Computed values

| Formula | Case | Method | Remark | Initial-state Ga 1s binding-energy shift (relative to its element's mean in the defect-free film) [eV] | Initial-state Ga 1s binding-energy shift (relative to the same atom without the defect) [eV] |
|---|---|---|---|---|---|
| amorphous InGaZnO4 cooled from the melt at 270 K/ps | Ga atom (bonded to 5 O; 2.73 Å from the defect) at an O vacancy (charge 0; the missing O was bonded to 1 Ga and 2 Zn; nearest metals Ga at 1.5 Å, Zn at 1.7 Å, Zn at 1.9 Å, Ga at 2.7 Å and Ga at 2.7 Å) | r2SCAN meta-GGA | not checked against measurements; a learned potential made the glass; includes a lasting rearrangement of the glass; with the core hole its sign may differ | -0.06 | 0.41 |